DFT results

According to rev-vdW-DF2, the reaction Ti(N(CH3)2)3(Cp)* → Ti(CH3NCH2)(N(CH3)2)2(Cp)* + H* on Si/Ti-terminated C54-TiSi2(131) (axes a < b < c) (remark: this method missed its lab check; an adsorbate's ring lies on the surface, and has nearly left its metal; the barrier may be too low, as DFT didn't follow the whole path) has an activation barrier from the adsorbed reactant of 1.01 eV.
At the RPBE//rev-vdW-DF2 level, the reaction SiH$_3$CH$_3$* → SiH$_2$CH$_3$* + H* on Si-terminated NiSi$_2$(111) precovered with 5.2 CH$_3$ per nm² (lateral cell area: 1.15 nm²) (remark: the reactant is unbound in this method, so this means little) shows an activation barrier from the adsorbed reactant of 1.22 eV.
According to RPBE//rev-vdW-DF2, the reaction Al(CH3CH(CH2)CH3)2* → Al(CH3CH(CH2)CH3)* + CH3CH(CH2)CH3* on Al/Cu-terminated θ-CuAl2(101) has an activation barrier from the adsorbed reactant of 0.58 eV.
At the rev-vdW-DF2 level, the reaction Si$_2$Cl$_6$* → SiCl$_2$SiCl$_3$* + Cl* on Si-terminated CoSi$_2$(111) precovered with 5.4 CH$_2$CHCH$_2$ per nm² (lateral cell area: 1.12 nm²) (remark: this method missed its lab check on clean surfaces' barriers; the surface itself rearranges; the barrier may be too high, as the path starts above the reactants' lowest state; the layer rearranges into a higher form than its reference, and a lower one may exist; the barrier may be too low, as DFT didn't follow the whole path) shows an activation barrier from the adsorbed reactant of 1.35 eV.
At the optB88-vdW//rev-vdW-DF2 level, CH$_2$CHCHC* → CHCHCHC* + H* on the Ni/Si-terminated NiSi(010) surface (lattice parameters b < a < c) (remark: the same calculation in rev-vdW-DF2 missed its lab check) shows an activation barrier from the adsorbed reactant of 0.94 eV.
According to rev-vdW-DF2, Si$_3$H$_8$* -> SiH$_3$SiH$_2$SiH$_2$* + H* on RhSi(011) with the MnP structure, Si-terminated, in the b < a < c setting (remark: this method missed its lab check; it probably has a faster way to split) has an activation barrier from the adsorbed reactant of 0.00 eV and an energy of the transition state relative to the gas-phase reactant of -1.11 eV.
At the optB88-vdW//rev-vdW-DF2 level, COH* → CO* + H* on Si/Ti-terminated Ti$_5$Si$_3$(0001) (remark: the same calculation in rev-vdW-DF2 missed its lab check; the program warned about an electronic state) shows an activation barrier from the adsorbed reactant of 0.33 eV.
According to optB88-vdW//rev-vdW-DF2, MoOI$_2$* → MoOI* + I* on the Si-terminated Mo$_5$Si$_3$(110) surface (remark: the same calculation in rev-vdW-DF2 missed its lab check; the barrier may be too low, as DFT didn't follow the whole path) has an activation barrier from the adsorbed reactant of 0.97 eV.
At the RPBE//rev-vdW-DF2 level, the elementary step Ir(hfac)(CO)$_2$* → Ir(hfac)(CO)* + CO* on Al-precovered Ir(211) (4.4 Al/nm²) (1.82 nm² cell, hfac: hexafluoroacetylacetonate) (remark: it may split as it lands) shows an activation barrier from the adsorbed reactant of 0.33 eV.
At the rev-vdW-DF2 level, the reaction Si2H6* → 2 SiH3* on Ru(10-15) precovered with 2.4 Me-amd per nm² (1.69 nm² cell, Me-amd: N,N'-dimethylacetamidinate) (remark: this method missed its lab check on clean surfaces' barriers; an adsorbate has partly split; an adsorbed state may be short-lived; it may split as it lands; the barrier may be far too high, as the path may not begin at the reactant's lowest pose; only an estimate, as no saddle converged) shows an activation barrier from the adsorbed reactant of 0.56 eV.
According to r2SCAN+rVV10//rev-vdW-DF2, the reaction SiClI2* → SiI2* + Cl* on Sc/Si-terminated ScSi(010) (axes c < a < b) (remark: the same calculation in rev-vdW-DF2 missed its lab check; a reactant or product has no intact minimum; further bonds break past the saddle) has an activation barrier from the adsorbed reactant of 0.52 eV.
According to optB88-vdW//rev-vdW-DF2, the dissociation of adsorbed Al(CH$_2$CHCH$_2$)(C$_2$H$_5$)$_2$ into adsorbed Al(CH$_2$CHCH$_2$)(C$_2$H$_5$) and C$_2$H$_5$ on the Al-terminated Ni$_2$Al$_3$(10$\bar{1}$1) surface (remark: the same calculation in rev-vdW-DF2 missed its lab check; the barrier may be too low, as DFT didn't follow the whole path) has an activation barrier from the adsorbed reactant of 0.30 eV and an energy of the transition state relative to the gas-phase reactant of -2.09 eV.
According to rev-vdW-DF2, the surface reaction cyclo[CH(SiI)CHCHCHCH]* → cyclo[CH(Si)CHCHCHCH]* + I* over the Si-terminated (210) facet of HfSi (axes b < c < a) (remark: this method missed its lab check) has an activation barrier from the adsorbed reactant of 0.24 eV.
According to RPBE//rev-vdW-DF2, the reaction BHOC(CH3)(CHC(CH3)(O))* → BOC(CH3)(CHC(CH3)(O))* + H* on Rh(100) (remark: a bond is so stretched that an adsorbate may be little more than its pieces) has an activation barrier from the adsorbed reactant of 0.01 eV.
At the r2SCAN+rVV10//rev-vdW-DF2 level, the reaction NiCp(NO)* → Ni(NO)* + (Cp)* on Ni-terminated δ-Ni2Si(100) (axes b < a < c) precovered with 5.7 CH3 per nm² (lateral cell area: 1.05 nm²) (remark: the same calculation in rev-vdW-DF2 missed its lab check on clean surfaces' barriers; the layer rearranges into a higher form than its reference, and a lower one may exist) shows an activation barrier from the adsorbed reactant of 1.66 eV and an energy of the transition state relative to the gas-phase reactant of -0.11 eV.
At the rev-vdW-DF2 level, the decomposition of Si$_2$H$_6$* to SiH$_3$SiH$_2$* + H* over silicon-terminated NbSi$_2$(10$\bar{1}$2) with preadsorbed fluorine (16.3 atoms/nm²) (lateral cell area: 1.53 nm²) (remark: this method missed its lab check on clean surfaces' barriers; the surface itself rearranges; it may split as it lands; the layer has a lower arrangement that the search missed; the layer rearranges into a higher form than its reference, and a lower one may exist; may include a further rebuilding of the surface) shows an activation barrier from the adsorbed reactant of 1.56 eV.
According to optB88-vdW//rev-vdW-DF2, HfHNCl* → HfHCl* + N* on the Hf/N-terminated HfN(100) surface (remark: the same calculation in rev-vdW-DF2 missed its lab check) has an activation barrier from the adsorbed reactant of 3.02 eV.
At the rev-vdW-DF2 level, the decomposition of Al(CH$_3$)$_2$Cl* to Al(CH$_3$)$_2$* + Cl* over aluminum-terminated Al$_3$Ti(110) with preadsorbed bromine (8.6 atoms/nm²) (lateral cell area: 1.4 nm²) (remark: this method missed its lab check on clean surfaces' barriers; the surface itself rearranges; the layer rearranges into a lower form than its reference; the layer has a lower arrangement that the search missed; counts from the reactant's rearranged layer; the top may be too high, as its layer is in a higher form than the reactant's; may include a further rebuilding of the surface) shows an activation barrier from the adsorbed reactant of 1.38 eV.
At the optB88-vdW//rev-vdW-DF2 level, the decomposition of HCO* to CH* + O* over silicon-terminated Mo$_3$Si(110) with preadsorbed carbon (11.1 atoms/nm²) (lateral cell area: 1.35 nm²) (remark: the same calculation in rev-vdW-DF2 missed its lab check on clean surfaces' barriers; the surface itself rearranges; the layer rearranges into a lower form than its reference; the layer has a lower arrangement that the search missed; counts from the reactant's rearranged layer; may include a further rebuilding of the surface) shows an activation barrier from the adsorbed reactant of 0.92 eV.
At the r2SCAN+rVV10//rev-vdW-DF2 level, Al(CH$_3$CH(CH$_2$)CH$_3$)Cl$_2$(ad) dissociation to Al(CH$_3$CH(CH$_2$)CH$_3$)Cl(ad) + Cl(ad) over NiAl(100) (Al termination) (remark: the same calculation in rev-vdW-DF2 missed its lab check) shows an activation barrier from the adsorbed reactant of 0.29 eV and an energy of the transition state relative to the gas-phase reactant of -2.59 eV.
According to optB88-vdW//rev-vdW-DF2, the reaction SiF2I2* → SiF2I* + I* on Mo/Si-terminated tetragonal MoSi2(110) (remark: the same calculation in rev-vdW-DF2 missed its lab check) has an activation barrier from the adsorbed reactant of 0.07 eV and an energy of the transition state relative to the gas-phase reactant of -2.12 eV.
According to optB88-vdW//rev-vdW-DF2, the reaction Al(CH3CH(CH2)CH3)(iPr-amd)* → Al(CH3CH(CH2)CH3)* + iPr-amd* on Al/Cu-terminated η2-CuAl(001) (axes b < c < a) (iPr-amd: N,N'-diisopropylacetamidinate) (remark: the same calculation in rev-vdW-DF2 missed its lab check) has an activation barrier from the adsorbed reactant of 1.01 eV.
According to r2SCAN+rVV10//rev-vdW-DF2, the reaction AlH3(N(CH3)3)* → AlH3* + N(CH3)3* on Al/Ir-terminated IrAl(110) precovered with 2.9 PF3 per nm² (lateral cell area: 1.02 nm²) (remark: the same calculation in rev-vdW-DF2 missed its lab check on clean surfaces' barriers; a bond is so stretched that an adsorbate may be little more than its pieces; it may split as it lands; only an estimate, as no saddle converged) has an activation barrier from the adsorbed reactant of 0.93 eV.
According to r2SCAN+rVV10//rev-vdW-DF2, cleavage of N$_2$H$_4$* to 2 NH$_2$* on Mo(110) at 2.3 EtCp nm⁻² precoverage (lateral cell area: 1.75 nm²) (remark: the same calculation in rev-vdW-DF2 missed its lab check on clean surfaces' barriers) has an activation barrier from the adsorbed reactant of 0.35 eV and a reverse activation barrier from the separately adsorbed products of 3.37 eV.